We ran r2SCAN+rVV10 on LaNiRuGe2 [I-4m2] and found that its DOS within ~0.2 eV of EF is 0.509 states/eV per atom.